Compound & Symmetry & Method & Remark & Enthalpy of formation [eV atom⁻¹] \\
\hline
SrCu$_3$InS$_4$ & No. 40 & SevenNet-l3i5 (machine-learned potential) & - & -0.72 \\
Zn$_3$SnSi$_2$O$_8$ & No. 12 & SCAN & doubtful: it includes the strain energy of another functional's geometry & -2.00 \\
InAsS$_4$ & No. 82 & SCAN+rVV10 & - & -0.36 \\
La$_2$CCl$_2$ & No. 164 & rVV10 & - & -1.55 \\